DFT results

Ge3Si3N8 in C2, no. 5, V(N)^× defect (site 1 of 4), 28-atom supercell, elemental reference states; PET-OMat-S (machine-learned potential); formation energy: 2.88 eV
(100)-oriented NaAlGe surface in P4/nmm, no. 129, 6.2 Å slab; r²SCAN; density of states within about 0.2 eV of the Fermi level: 0.261 states/eV per atom
(100)-oriented Mg2Ti3O8 surface in C2/m, no. 12, 4.9 Å slab; GGA-PBE; mean distance to the nearest neighbour: 1.912 Å; distance between the film's outermost nuclei: 3.234 Å; shortest distance between two atoms: 1.893 Å
Li9Bi2Sb in Immm, no. 71; PET-OMAD-S+D3(BJ) (machine-learned potential); volume: 16.4 Å³/atom
Ba2Sr2BiSb in Imm2, no. 44; LAK; density of states within about 0.4 eV of the Fermi level: 0.400 states/eV per atom
Pb2SSe in P4/mmm, no. 123, V(S)^× defect, 32-atom supercell, elemental reference states; MACE-MPA-0 (machine-learned potential); formation energy: 2.00 eV
(001)-oriented Zr surface in Fm-3m, no. 225, 8.9 Å slab; r²SCAN; mean distance to the nearest neighbour: 3.088 Å; distance between the film's outermost nuclei: 6.606 Å; shortest distance between two atoms: 3.088 Å
GeSi5C5Sn in P3m1, no. 156, Ga(Si) defect (site 1 of 5), 1/15 substitution; PET-OMat-S (machine-learned potential); substitution energy: 0.52 eV
4H-SnS2, 2D sheet, 1L; RPBE+D3; electron affinity: 5.03 eV [lab value: SnS2 (P-3m1): electron affinity 4.16 eV (single crystal, 300 K, slight surface contamination, possible band bending, XPS and IPES)]
Sr2HfRuO6 in I4/m, no. 87, K(Sr) defect, 1/6 substitution; GGA-PBEsol; spin polarisation near the Fermi level: -45.91 %
(110)-oriented TiVSi4 surface in F222, no. 22, 6.1 Å slab; GGA-PBE; surface energy: 2.34 J/m2
MnPdGe in P-62m, no. 189; LDA; density of states within about 0.2 eV of the Fermi level: 0.330 states/eV per atom; spin polarisation near the Fermi level: -33.72 %; largest spin moment on one atom: 3.078 μB
Pd in I4/mmm, no. 139, B(i)^× defect, +1% biaxial strain in the (001) plane, 27-atom supercell; r²SCAN (remark: doubtful); density of states within about 0.4 eV of the Fermi level: 1.327 states/eV per atom
RbH2PO4 in P21/m, no. 11; GGA-PBE; mean distance from Rb to its 17 nearest neighbours: 3.294 Å
(110)-oriented CoNi3B2 surface in Fmm2, no. 42, 3.6 Å slab; WC (remark: doubtful: it includes the strain energy of another functional's geometry); surface energy: 2.94 J/m2
Y2CdZrO6 in P21/c, no. 14; GGA-PBE; shear modulus (Hill average): 46.18 GPa; Young's modulus (Hill average): 119.9 GPa
BaAgCuO2 in C2/c, no. 15; MACE-MPA-0 (machine-learned potential); volume: 18.3 Å³/atom
AgAuCd2Sb2 in P-4m2, no. 115; GGA-PBEsol (remark: doubtful); density of states within about 0.4 eV of the Fermi level: 0.348 states/eV per atom
MnB2 in P6/mmm, no. 191, N(i)^× defect, 24-atom host supercell; GGA-PBEsol; density of states within about 0.4 eV of the Fermi level: 0.452 states/eV per atom; spin polarisation near the Fermi level: -7.63 %; net spin moment of the cell: 0.840 μB; largest spin moment on one atom: 2.049 μB
Co2ZrSi2 in I4/mmm, (100) surface, 7.4 Å film; WC; density of states within about 0.2 eV of the Fermi level: 1.006 states/eV per atom
BiSbSeTe2 in P2/m, no. 10, 2D sheet, 1L; MS2; ionization potential: 5.16 eV
In2PAs in P3m1, no. 156; HSE06@PBE; calculated widest gap near the Fermi level: 0.876 eV; calculated gap between filled and empty levels: 0.876 eV
(11-20)-oriented FePd surface in R-3m, no. 166, 5.4 Å slab; GGA-PBE; magnetic moment: 1.67 μB/atom
(100)-oriented LaRhGe3 surface in I4mm, no. 107, 6.6 Å slab; r²SCAN+rVV10; density of states within about 0.2 eV of the Fermi level: 0.335 states/eV per atom
NaGaS2 in I-42d, no. 122, Mn(Na) defect, 1/8 substitution; GGA-PBEsol; lattice constant a: 6.223 Å; lattice constant c: 9.312 Å; mean distance from the doped site to its 4 nearest neighbours: 2.436 Å; change in volume per atom: -1.268 %
(010)-oriented HfV3 surface in Cmmm, no. 65, 9.2 Å slab; GGA-PBEsol; density of states within about 0.2 eV of the Fermi level: 1.505 states/eV per atom
(010)-oriented H-LaBO3 surface in P21/m, no. 11, 7.7 Å slab; HSE06@PBE; ionization potential: 7.44 eV
Be3CdO4 in Pm, no. 6, In(Cd) defect, 1/4 substitution; LDA (remark: doubtful: it includes the strain energy of another functional's geometry); substitution energy: 0.35 eV
(11-20)-oriented KSn2AsBr2 surface in P-6m2, no. 187, 8.3 Å slab; BLYP; electron affinity: 3.22 eV
(11-20)-oriented 9R-ZnS surface in R3m, no. 160, 3.7 Å slab; PET-OMat-S (machine-learned potential); surface energy: 0.30 J/m2
In2AlGaO6 in R3, no. 146; GGA-PBEsol; mean electronic relative permittivity: 4.435; long-wavelength refractive index (mean over directions): 2.106; birefringence (extraordinary less ordinary index): -0.067
C15 CaPd2, Hf(Ca) defect, 12.5% Hf-doped; GGA-PBE; density of states within about 0.4 eV of the Fermi level: 0.557 states/eV per atom